Computed values

LaScZn4 (space group P6/mmm)
functional: DFT (PBEsol)
remark: without LO-TO splitting
highest optical phonon frequency at Γ: 212 cm-1

Rb2ZnCl4 (space group I4/mmm)
functional: DFT (PBEsol)
remark: without LO-TO splitting
highest optical phonon frequency at Γ: 220 cm-1

Cu2GaBTe4 (space group I-4)
functional: DFT (r2SCAN)
remark: without LO-TO splitting
highest optical phonon frequency at Γ: 481 cm-1

Co4ZrTaSi4 (space group Cmmm)
functional: PET-MAD-S 1.6 (machine-learned potential)
remark: without LO-TO splitting
highest optical phonon frequency at Γ: 551 cm-1

SrAgSi3 (space group I4mm)
functional: DFT (r2SCAN)
remark: without LO-TO splitting
highest optical phonon frequency at Γ: 356 cm-1

InGa7Se6S2 (space group P3m1), +2% uniaxial strain along [11-20]
functional: MACE-MPA-0+D3(BJ) (machine-learned potential)
remark: without LO-TO splitting
highest optical phonon frequency at Γ: 303 cm-1

SrMgBeN2 (space group I4mm)
functional: DFT (r2SCAN)
remark: without LO-TO splitting
highest optical phonon frequency at Γ: 1259 cm-1

Pt4AlGa3Ge4 (space group P-43m), +2% uniaxial strain along [001], other dimensions held
functional: DFT (r2SCAN)
remark: without LO-TO splitting
highest optical phonon frequency at Γ: 265 cm-1